Simulation summary

| compound | symmetry | method | remark | formation energy [eV/atom] | lab value |
|---|---|---|---|---|---|
| HfZr2TiN4 | C2 | mBEEF | doubtful: it includes the strain energy of another functional's geometry | -1.81 | - |
| Ti3V3Ir2 | R32 | HSE06 | - | -0.61 | - |
| Ca2OF2 | P-3m1 | r²SCAN | - | -3.77 | - |
| MoNi3 | Pmmm | PBEsol | - | -0.03 | - |
| rock salt tantalum(IV) carbide | Fm-3m | r²SCAN | - | -0.72 | formation enthalpy -34.3 kcal/mol, or -0.744 eV/atom (298 K) |
| Sc2InTe | P6_3/mmc | HSE06 | - | -0.80 | - |
| VHfTaTe6 | R3 | SevenNet-l3i5 (machine-learned potential) | doubtful: it includes the strain energy of another functional's geometry | -0.49 | - |
| SrNiBr6 | R-3 | AM05 | - | -1.11 | - |
| HgGeBi2 | I-42d | OFR2 | doubtful: it includes the strain energy of another functional's geometry | 0.20 | - |
| HgInPTe | R3m | r²SCAN | - | -0.23 | - |
| Fe6Si | R-3m | PBEsol | - | -0.22 | - |
| dichromium phosphide | Pnma | PBEsol | - | -0.44 | - |
| ZrHf2N | P4/nmm | HSE06 | - | -0.92 | - |
| 1T-NbSe2 | P-3m1 | LDA | - | -0.89 | - |
| MgNi2Al | Fm-3m | MACE-MPA-0 (machine-learned potential) | - | -0.42 | - |
| TaPd7 | C2/m | r²SCAN | - | -0.32 | - |